Calculated properties

Task: estimate the r2SCAN meta-GGA result for SrCaO4 in C2 (+1.5% biaxial strain in the (001) plane).
Answer: longest Sr bond length in the first coordination shell 2.554 Å and strain perpendicular to the (001) plane -1.376 %

Q: What does DFT (PBEsol) give for Y3Ir2Cu in P4/mmm?
A: The Drude plasma energy ħω_p averaged over directions is 4.519 eV, the intraband plasma energy for polarisation parallel to the basal plane is 4.646 eV, the Drude plasma frequency for light polarized along c is 4.255 eV, the ⟨ρλ⟩ (orientational average) is 13.37 10⁻¹⁶ Ω m², the ρλ figure of merit for basal-plane transport is 11.83 10⁻¹⁶ Ω m² and the bulk resistivity × MFP, c direction is 18.08 10⁻¹⁶ Ω m².